Computed values

rhombohedral Lu2HgSe2S2 in R-3m, rhombohedral / DD-RSH-CAM / theoretical electronic band gap from the dielectric-dependent range-separated hybrid DD-RSH-CAM: 2.53 eV
hexagonal Rb3Ho2I9 in P6_3/m, hexagonal / DD-RSH-CAM (remark: 4f levels left out) / theoretical electronic band gap from the dielectric-dependent range-separated hybrid DD-RSH-CAM: 5.69 eV